Calculated properties

Compound & Symmetry & Case & Method & Remark & Result \\
\hline
ScSnTe & P4/nmm & at 1 GPa & r²SCAN & - & a 4.073 angstrom; c-axis lattice parameter 9.001 angstrom; mass density 6.479 g/cm3; ⟨dNN⟩ 2.968 angstrom; min. Sc–1NN distance 3.011 angstrom; maximum distance from Sc to its first-shell neighbors 3.231 angstrom \\
Cd3Hg2S4Te & Imm2 & - & r²SCAN & doubtful: the gap is so narrow that the bands may be inverted & average electron effective mass 0.06 m_0 \\
Nb5Cu & Cmmm & constrained to the V5Cu lattice & GGA-PBEsol & without LO-TO splitting & maximum zone-center phonon frequency (no LO-TO splitting) 359 cm^-1 \\
Ca5SeS3Te & Cm & constrained to the Sr5SeS3Te lattice & r²SCAN & without LO-TO splitting & maximum zone-center phonon frequency (no LO-TO splitting) 205 cm^-1 \\
CaZr2SeO8 & Cmmm & - & MACE-MPA-0 (machine-learned potential) & - & lowest q = 0 optical phonon frequency ν_opt (minus sign if imaginary) 89.81 cm^-1 \\
Ru3Zn & P-6m2 & +1% equibiaxial strain in (10-10) & PET-OMat-S (machine-learned potential) & - & average volume per atom 14.1 Å3/atom \\
Hf3NbCN3 & Pmmm & - & HSE & - & K0 285 GPa \\
CrB-type ScSi & Cmcm & - & r²SCAN & - & lowest q = 0 optical phonon frequency ν_opt (minus sign if imaginary) 192.1 cm^-1 \\
LaInSe3 & Pnma & on the lattice of LaLuSe3 & GGA-PBEsol & without LO-TO splitting & maximum zone-center phonon frequency (no LO-TO splitting) 190 cm^-1 \\
Ca2PdAu & Fm-3m & +0.5% biaxial strain in the (110) plane & HSE & - & lowest q = 0 optical phonon frequency ν_opt (minus sign if imaginary) 45.55 cm^-1 \\
SrZrO2Se & P4mm & - & r²SCAN & - & average electron effective mass 0.49 m_0 \\
Nb10CoRh & C2/m & - & v2-sregTM & - & average DOS within approximately ±0.4 eV of the Fermi level 0.910 states/eV per atom \\
TiSe2Br2 & C2/m & - & r2SCAN+D3(BJ) & - & direction-averaged hole mass mh (harmonic mean) 1.971 m_0 \\
ZnPbF6 & R-3 & - & GGA-PBEsol & without LO-TO splitting & maximum zone-center phonon frequency (no LO-TO splitting) 492 cm^-1 \\
Ca6ZrSe8 & Fm-3m & - & LDA & - & average volume per atom 25.4 Å3/atom \\
LaAgPt2Al2 & Cccm & - & HSE & - & average volume per atom 18.8 Å3/atom \\